First-principles data

| crystal | case | theory | remark | 0 K thermochemical limit for the reaction [eV] |
|---|---|---|---|---|
| electron-impact ion-pair formation from gas-phase FeOF giving FeF⁺ and O⁻ | - | ωB97M-V//ωB97X-D3(BJ) | not checked against measurements; unsure, as CCSD(T) disagrees; a ground state's spin is unsure | 10.84 |
| gas-phase dissociative ionization e⁻ + Si(nPr)(OMe)3 → Si(nPr)(OMe)2 + OCH3⁺ (rearranged) + 2 e⁻ | - | PBE0-D3(BJ)//ωB97X-D3(BJ) | not checked against measurements | 12.30 |
| the gas-phase ion-pair formation e⁻ + PMe2(iPr) → PMe(iPr)⁺ + CH3⁻ + e⁻ | - | PBE0-D3(BJ)//ωB97X-D3(BJ) | not checked against measurements | 10.43 |
| gas-phase dissociative electron attachment e⁻ + n-C4F9 → n-C3F7⁻ + CF2 | parent molecule: nonafluorobutyl radical | B2GP-PLYP-D3(BJ)//ωB97X-D3(BJ) | not checked against measurements | 0.32 |